the reaction of H₃O⁺(aq) with the In₂O₃ model cluster In(OH)₂(H₂O)-OIn(OH)₂(H₂O) that hydrolyzes the In–O bond (explicit solvation by 3 extra waters, 1 molar etchant, hydrolytic mechanism) was studied in PBE0-D3(BJ)/SMD//B3LYP-D4 (remark: this method missed its lab check; the metal has fewer neighbors than in many solids, so may react far more easily than its film; the metal may hold too few waters; ωB97M-V's barriers on metals are below measured ones; forms with a further bridge, which can be much lower, were left out), where its Gibbs free energy barrier at 25 °C (largest rise from the reactants or any preceding minimum) equals 44.6 kJ mol⁻¹ and its lg(k/s⁻¹) per bond from Eyring theory at 25 °C and c(etchant) = 1 mol/L equals 5.0.

Within PBEsol ΔSCF on r2SCAN+rVV10 geometries, an O atom (bonded to C and Ti) of intact adsorbed Ti(OiPr)4 on Al₂O₃(0001) (α phase, clean surface) (at a coverage of 0.73/nm²) (remark: not checked against measurements) is found to have a core-level O 1s binding-energy shift (relative to O bonded to C and Ti in gaseous Ti(OiPr)4) of -0.28 eV.

Within r2SCAN ΔSCF on r2SCAN+rVV10 geometries, a Si atom (in Cl4HOSi2; bonded to 3 Cl and Si) of the adsorbed product of the step O-Si(SiCl3)Cl2* + H2O → O-Si(SiCl3)Cl(OH)* + HCl (earlier: Si2Cl6 binds at O-H and loses Cl as HCl; SiCl3 = trichlorosilyl) on α-cristobalite SiO2(101) with 4.9 single silanols per nm² (coverage 0.61 per nm²) (remark: not checked against measurements; the product may have lower forms) is found to have a Si 2p3/2 core-level shift (CLS) from the line of Si with bonds to 3 Cl and to Si in gas-phase Si₂Cl₆ of -0.44 eV, a Si 2p3/2 BE shift due to initial-state effects (ref. Si bound to 3 Cl and Si in Si₂Cl₆ vapour) of 0.00 eV and a final-state contribution to the Si 2p3/2 core-level shift relative to Si bonded to 3 Cl and Si in gas-phase Si₂Cl₆ of -0.44 eV.

Within DFT-r2SCAN, an In atom (with a share of the trapped electrons; neighbours O at 2.23, 2.25, 2.28 and 2.30 Å; nearest metal Zn at 3.10 Å; 1.66 Å from the defect) at an O vacancy holding one H (charge -1; as H on metal; the missing O was bonded to 3 In and 1 Zn; nearest metals In at 1.7 Å, In at 2.1 Å, In at 2.5 Å, In at 2.7 Å and Zn at 3.7 Å) in a-InGaZnO (In:Ga:Zn = 3:1:2) (remark: a learned potential made the glass; it may ionize in a larger cell; metals trap two of the electrons, and in HSE06 such forms are almost never as stable as charge +1) is found to have an excess s-electron population in the atomic sphere over that of the same atom in the absence of the defect of 0.15.